First-principles data

1. CuAuSn (I4/mmm): DFT (LDA) density of states within about 0.2 eV of the Fermi level 0.285 states/eV per atom
2. Mg₂NiAg (Fm3̄m), (110) facet, film thickness 11.1 Å: HLE17 density of states within about 0.2 eV of the Fermi level 0.414 states/eV per atom
3. SrNi₄Sn₂, slab model of the (101) surface, ca. 8 Å thick, outermost nickel exchanged for palladium: DFT (PBEsol) density of states within about 0.2 eV of the Fermi level 0.693 states/eV per atom
4. Pt₆Ni₂Al, slab model of the (001) surface, film thickness ~8 Å, plane indexed on the ordered lattice: DFT (LDA) density of states within about 0.2 eV of the Fermi level 1.353 states/eV per atom, largest spin moment on one atom 0.000 μB